Computed values

With DFT (PBE), we obtain for a (100) slab of Al2SeS (space group Pmn21, No. 31) (7.5-Å-thick slab) an IP of 5.94 eV.

Calculations on a free-standing 2D crystal of WSeTe with DFT (PBEsol) (remark: doubtful) yield an EA of 3.98 eV.

With HSE06@PBE, we obtain for a (110) slab of zincblende aluminium antimonide (13.1-Å-thick slab) a calculated smallest valence-to-conduction band gap at the same k-point of 1.868 eV. Experiment gives bulk AlSb (zincblende, F-43m) a smallest direct gap of 2.22 eV.

Calculations on CsKNaScF6 (space group Pmmm) with PET-MAD-S 1.6 (machine-learned potential) yield a θD^el of 345.3 K.

With HSE06@PBE, we obtain for Ca4Te3Se (space group Pm-3m, No. 221) a calculated energy gap of 2.47 eV.

Calculations on mercury substituting for gallium in MoGa2O6 (space group P42/mnm, No. 136) (site fraction 1/8) with r2SCAN meta-GGA (remark: doubtful) yield a M_tot per cell of 0.499 Bohr magnetons and a maximum spin magnetic moment on a single atom of 0.068 Bohr magnetons.

With DFT (PBEsol), we obtain for NiZnAl4 (space group I422) a DOS near EF (about ±0.2 eV) of 0.356 states/eV per atom.

With BLYP, we obtain for a (10-10) slab of delta′-niobium(III) nitride (space group P63/mmc, No. 194) (7.7-Å-thick slab) a DOS near EF (about ±0.2 eV) of 0.464 states/eV per atom.

Calculations on the (010) surface of Ti2SiGe (space group P-6m2) (7.0 Å film) with r2SCAN meta-GGA yield a DOS near EF (about ±0.2 eV) of 0.948 states/eV per atom.

Calculations on a (11-20) slab of ZnSiSb2 (space group R3m, No. 160) (6.4-Å-thick slab) with r²SCAN+SOC yield a workfunction of 5.05 eV.

With r2SCAN meta-GGA, we obtain for P substituting for O (site 3 of 4) in BaSrTi2O6 (space group Cm) (16.7% P) (remark: doubtful) a M_tot per cell of 1 Bohr magnetons.

Calculations on MoWSeTe3 (space group Cm, No. 8) with PBE0 yield a calculated max. energy gap near EF of 1.831 eV and a calculated ε(lowest unoccupied) − ε(highest occupied) of 1.831 eV.

With DFT-LDA, we obtain for Ge substituting for Ga in InGaSSe (space group P-6m2) (1 in 8) (remark: doubtful: the moment doesn't fit the electron count, so bands are partly filled on this k-mesh) a calculated ε(lowest unoccupied) − ε(highest occupied) of 0.000 eV.

Calculations on InScO3 (space group R3c, No. 161) with revPBE yield a ΔEf of -2.36 eV/atom.

Calculations on VLuAs2Cl2 (space group Pm, No. 6) with PET-OMat-S (machine-learned potential) (remark: doubtful: it includes the strain energy of another functional's geometry) yield a ΔEf of -0.92 eV/atom.

With DFT (PBEsol), we obtain for RuMo2IrSi8 (space group Cmmm) (remark: doubtful: the cell and its end members may not have kept one structure) a mixing energy relative to RuMo3Si8 and RuIr3Si8 in the Cmmm structure of 29.45 meV per atom.

With DFT (PBEsol), we obtain for a (11-20) slab of Mn2SeTe (space group R3m, No. 160) (4.2-Å-thick slab) (remark: not the ground state) an IP of 4.35 eV.

With HSE06@PBE, we obtain for a (11-20) slab of AlInN2 (space group P3m1, No. 156) (10.0-Å-thick slab) an IP of 6.04 eV.

Calculations on body-centered cubic wolfram with r2SCAN meta-GGA yield a DOS near EF (about ±0.2 eV) of 0.391 states/eV per atom and a mean magnitude of the group velocity on the Fermi surface of 8.580 10⁵ m/s.

With DFT-LDA, we obtain for BiCu4P3S4 (space group Pm, No. 6) (remark: doubtful: it includes the strain energy of another functional's geometry) a ΔEf of -0.24 eV/atom.

With PET-OMat-S (machine-learned potential), we obtain for a neutral Al vacancy in Al4Sb3P (space group P-43m) (32-atom cell, from the pure elements) a formation energy of 2.58 eV.

With DFT (PBE), we obtain for In4S5Se (space group C2, No. 5) a shortest interatomic distance of 2.577 Å.

With PET-OMat-S (machine-learned potential), we obtain for Ga3In2AlN6 (space group C2/m, No. 12) a V/N of 10.7 Å3/atom.

With DFT (PBE), we obtain for a (001) slab of rocksalt hafnium(III) nitride (13.6-Å-thick slab) a workfunction of 2.25 eV. When HfN (Fm-3m) is measured, the work function is 3.7 eV.